| formula | system | method | remark | infrared intensity (per cell, field normal to the surface) [km/mol] |
|---|---|---|---|---|
| alpha-cristobalite SiO<sub>2</sub> (101) surface carrying 4.9 × 10¹⁴ single silanols/cm² | band of the bend of OH bonded to B (mixed with the Si-O stretch of O bonded to B and Si; B-O stretch of O bonded to B and Si; the highest in wavenumber of 3 such; one mode per cell) at the reacting site before the step B-O-H* + Hf(NMe2)4 → B-O-Hf(NMe2)3* + HNMe2 (earlier: BCl3 binds at O-H and loses Cl as HCl, then H2O replaces the grafted group's Cl with OH, releasing HCl (twice)), 1.6 nm² cell | DFT (PBEsol) | not checked against measurements | 50 |